First-principles data

According to DFT-r2SCAN, Ru2LaPN (Cmcm, #63) has a compression modulus of 200 GPa.

At the r2SCAN+rVV10 level, V2P4S13 (P-1) shows an electron occupation of the 3d subshell per vanadium atom of 3.6, a band center ε_3d − E_VBM of occupied V states of -1.69 eV, an electron occupation of the 3p subshell per phosphorus atom of 2.8, an electron occupation of the 3p subshell per sulfur atom of 4.5 and a band center ε_3p − E_VBM of occupied S states of -3.23 eV.

According to r2SCAN+U shifted to the HSE06 gap, CaVP2O7 (P-1) has a n(0) of 1.70, an ε∞ of 2.88, a 589 nm refractive index of 1.71, an optical anisotropy Δn in the long-wavelength limit of 0.023, a birefringence Δn at 589 nm of 0.024 and a Vd of 65.

According to DFT-r2SCAN, Cs2CdFeC6N6 (Fm-3m, #225) has a cesium electric field gradient (Vzz) of 0.00 ×10²¹ V/m², a cadmium electric field gradient (Vzz) of 0.00 ×10²¹ V/m², an iron electric field gradient (Vzz) of 0.00 ×10²¹ V/m², a carbon electric field gradient (Vzz) of -6.26 ×10²¹ V/m², a C-site field-gradient asymmetry parameter of 0.00 and a nitrogen electric field gradient (Vzz) of -5.53 ×10²¹ V/m².